r2SCAN ΔSCF on r2SCAN+rVV10 geometries run on hydroxylated MgO(111), with 13.1 bridging OH per nm², Mo atom (bonded to 2 O and 2 Cl, and to O of the surface) of intact adsorbed MoO2Cl2, coverage 1.09 per nm² (remark: not checked against measurements; a bond of the surface opens; less sure, as electrons probably drifted into a level that the hole pulls down; less sure for a transition metal in a compound) finished: ΔBE(Mo 3d5/2) vs. Mo bonded to 2 O and 2 Cl in MoO2Cl2(g) = -4.42 eV, relaxation part of the Mo 3d5/2 XPS chemical shift relative to molybdenum bonded to 2 oxygen and 2 chlorine atoms in gas-phase MoO2Cl2 = -1.99 eV
optB88-vdW//rev-vdW-DF2 run on Al(CH3)BrCl adsorbed on Al-terminated D023-ZrAl3(110) (remark: the same calculation in rev-vdW-DF2 missed its lab check on binding energies) finished: adsorption Gibbs free energy ΔG_ads(T, p) at T = 200 °C and p = 10 Pa, harmonic approximation = -0.64 eV, adsorption Gibbs free energy ΔG_ads(T, p) at T = 300 °C and p = 10 Pa, harmonic approximation = -0.37 eV, adsorption Gibbs free energy ΔG_ads(T, p) at T = 400 °C and p = 10 Pa, harmonic approximation = -0.10 eV
r2SCAN with semicore states run on amorphous 1:4:1 indium-gallium-zinc oxide, O atom (bonded to 2 Ga and 1 Zn at 1.83 to 1.94 Å), defect-free, melt-quenched sample 6 (remark: such values missed their lab check; a learned potential made the glass) finished: ¹⁷O quadrupole coupling C_Q (eQV_zz/h) = 4.89 MHz
rev-vdW-DF2 run on F-transfer step from adsorbed PFO to the Co(0001) surface, PFO* → PO* + F* (remark: not checked against measurements) finished: ΔE of reaction with adsorbates at infinite separation = -0.06 eV
HSE06 run on monoclinic hafnium oxide (P21/c, no. 14), Hg atom occupying a Hf lattice site (Hg_Hf), charge -1, spin 1/2, about C1 symmetry, nucleus: O with 2 Hf at 2.06 to 2.08 Å and 1 Hg at 2.21 Å, with the most spin finished: ¹⁷O hyperfine coupling (A_xx + A_yy + A_zz)/3 = -51.0 MHz, electron–nuclear dipolar coupling constant T for ¹⁷O (A∥ = A_iso + 2T) = -60.8 MHz, quadrupolar coupling constant χ of oxygen-17 = -8.03 MHz, electric field gradient asymmetry parameter = 0.39, site spin magnetisation (Voronoi-cell integration) = 0.371 electrons, s-projected spin magnetization within the atom's PAW sphere = 0.009 electrons
r2SCAN run on amorphous In-Ga-Zn oxide (In:Ga:Zn = 2:3:1), O atom (neighbours Ga at 1.86 Å (which has 4 O), Ga at 1.91 Å (3 O), In at 2.13 Å (5 O); 2.89 Å from the defect) at an O vacancy holding one H (charge 0; as H on metal; the missing O was bonded to 1 In, 2 Ga and 1 Zn; nearest metals Ga at 1.8 Å, Ga at 2.2 Å, In at 2.4 Å, Zn at 2.9 Å and Ga at 3.6 Å) (remark: a learned potential made the glass; it may ionize in a larger cell; this form is never the stable one in HSE06) finished: s-projected atomic spin population (PAW sphere) = 0.007 electrons, on-site p spin magnetisation within the PAW radius = 0.052 electrons
HSE06 at r2SCAN's lattice run on 3C-silicon carbide, B-H pair (B_C–H_i), 3C, charge state 0, point group C2v finished: d(B–H) at the defect = 1.187 angstrom
harmonic transition-state theory on optB88-vdW//rev-vdW-DF2 run on CH3CH2I* → CH2CH2I* + H* on Mo(110) already carrying 5.3 × 10¹⁴ I adatoms/cm², 1.12 nm² of surface per periodic cell (remark: the same calculation in rev-vdW-DF2 missed its lab check on clean surfaces' barriers; the barrier may be too high, as the path starts above the reactants' lowest state; any barrier to entering the layer is left out; the saddle is mainly another motion than the bond's breaking; further bonds break past the saddle) finished: log10 of the probability of reaction per impinging gas molecule at 300 °C, provided the layer does not block it = -1.4
LAK on r2SCAN geometries run on amorphous In-Ga-Zn oxide (In:Ga:Zn = 3:1:2), In atom (bonded to 6 O; 3.47 Å from the defect) at an O vacancy holding two H (charge +2; as one H on metal and a hydroxyl; the missing O was bonded to 4 In; nearest metals In at 2.1 Å, In at 2.3 Å, In at 2.3 Å, In at 2.6 Å and Ga at 3.5 Å) (remark: such values missed their lab check, which had only other elements; a learned potential made the glass) finished: ¹¹⁵In C_Q = -368 MHz
r2SCAN+rVV10 run on AbbA-BccB-CaaC-BccB-stacked 4-layer GaS, stacking sequence read from the bottom up, capital letters denote anions (remark: not checked against measurements) finished: E_VBM − E_vac (top-side vacuum, k at 0.07 of Γ→K) = -5.963 eV, fraction of the VBM state localized on layer 1 from the bottom = 13 %, fraction of the VBM state localized on layer 2 from the bottom = 36 %, fraction of the VBM state localized on layer 3 from the bottom = 37 %, fraction of the VBM state localized on layer 4 from the bottom = 14 %, conduction band minimum at M relative to the top vacuum level = -3.879 eV
r2SCAN run on Mo replacing Co at the coincident-site interface formed by Si-terminated CoSi2(111) and Ru(0001), on the Co site 1.4 Å from the interface, 1 solute atom per 0.86 nm², 7:13 surface cell match, 5.2° rotation, Ru strained by 2% and 2% (remark: not checked against measurements; an idealized interface, with no sites tried inside the Ru) finished: segregation energy from its most stable form, off the lattice sites beside an empty Co site, in bulk CoSi2 (negative if bound) = -1.18 eV
transition-state theory on ωB97M-V//r2SCAN+rVV10 run on clean GaAs(110), strained by −1.5% in its plane, reaction AsH3(g) → AsH2* + H* (dissociative adsorption; AsH2 goes to the Ga atom and H to the As atom) at two bonded surface atoms (bare Ga and bare As), 1.31 nm² cell (remark: r2SCAN+rVV10 missed its lab check on barriers) finished: log rate (base 10, s⁻¹ per free site) with the gas at 1 Torr as the initial state, at 400 °C = -3.7, log rate (base 10, s⁻¹ per free site) with the gas at 1 Torr as the initial state, at 550 °C = -2.4, log rate (base 10, s⁻¹ per free site) with the gas at 1 Torr as the initial state, at 700 °C = -1.6, common logarithm of the rate constant in s⁻¹ for the adsorbed reactant to cross the barrier at 400 °C = 2.1, common logarithm of the rate constant in s⁻¹ for the adsorbed reactant to cross the barrier at 550 °C = 4.1, common logarithm of the rate constant in s⁻¹ for the adsorbed reactant to cross the barrier at 700 °C = 5.4